Computed values

AlRbPBr (Cc) (+1% isotropic strain within the (100) plane) was studied in DFT (PBEsol), where its mean atomic volume equals 31.5 Å³/atom.